DFT results

With PBEsol on HSE06 geometries, we obtain for nitrogen incorporated on the oxygen sublattice neighboring lanthanum incorporated on the zirconium sublattice (N_{O}–La_{Zr}) in baddeleyite (ZrO2) (charge +1, spin 1/2, on the O site with 3 Zr at a mean 2.09 Å, about C1 symmetry, nucleus: Zr with 7 O at 2.06 to 2.33 Å, 3.22 Å from the atom with the most spin) (remark: the isotropic part is numerically unsure by about 3 MHz; the isotropic part lacks core polarization) an isotropic ⁹¹Zr hyperfine coupling a of -14.8 MHz.
With HSE06 hybrid DFT, we obtain for tungsten incorporated on the hafnium sublattice neighboring aluminum incorporated on the hafnium sublattice (W_{Hf}–Al_{Hf}) in ZrHfO4 [Pc] (polar orthorhombic phase, Hf and Zr in alternate (001) planes, charge -2, spin 3/2, about C1 symmetry, nucleus: Zr with 7 O at 2.05 to 2.29 Å, 3.42 Å from the atom with the most spin) (remark: hardly checked against measurements for such a metal; the isotropic part is numerically unsure by about 3 MHz; the isotropic part lacks core polarization) an isotropic ⁹¹Zr hyperfine coupling a of -3.93 MHz.